Calculated properties

Crystal	Space group	System	Functional	Remark	Ideal strength in uniaxial strain (first peak of the true stress) [GPa]	Engineering tensile strain at the peak stress [%]	Ratio of the ideal strength to the longitudinal modulus
cubic RuSi	Pm-3m	under uniaxial strain perpendicular to (100), in-plane lattice parameters fixed	r²SCAN	not checked against measurements; run without spin, though a magnetic state lies lower at the highest stress; in r2SCAN an instability sets in before the peak	48.6	42	0.090